DFT results

clean Mo(110) vs. amorphous HfO₂ with 6.7 OH/nm², initial uptake of tetrakis(dimethylamido)hafnium after the inhibitor butanal (100 Pa; a full layer wherever it stays), p_precursor = 10 Pa
functional: transition-state theory on r2SCAN+rVV10 (no better than guessing on published processes)
remark: this method missed its lab check on sticking probabilities; first steps on ideal surfaces, not a film's selectivity; one patch of a glass that a learned potential made; this approach missed its lab check on selectivity; uptake on HfO2 is rough; uptake on Mo(110) may be too high
log10 of the ratio of the uptake rate on Mo(110) to that on HfO₂ at 150 °C: -37.4
log10 of the ratio of the uptake rate on Mo(110) to that on HfO₂ at 250 °C: -32.2
log10 of the ratio of the uptake rate on Mo(110) to that on HfO₂ at 350 °C: -28.6